First-principles data

compound; symmetry; method; result
Na6AgCl8; Fm-3m; r²SCAN; "ε_2 at 0.5 eV excluding the intraband (Drude) term 0.04; ε_2 at 0.75 eV excluding the intraband (Drude) term 0.00; ε_2 at 1 eV excluding the intraband (Drude) term 0.00; ε_2 at 1.25 eV excluding the intraband (Drude) term 0.24; ε_2 at 1.5 eV excluding the intraband (Drude) term 1.7; ε_2 at 2 eV excluding the intraband (Drude) term 1.5"
Ac3S6Sb; Cmc21; r2SCAN+rVV10; "actinium 6d occupation number per atom 1.7; actinium 5f occupation number per atom 0.5; barycentre of the filled part of the Ac 5f band referenced to the valence band edge E_v -2.56 eV; antimony 5s occupation number per atom 1.9; barycentre of the filled part of the Sb 5s band referenced to the valence band edge E_v -8.04 eV; antimony 5p occupation number per atom 2.3"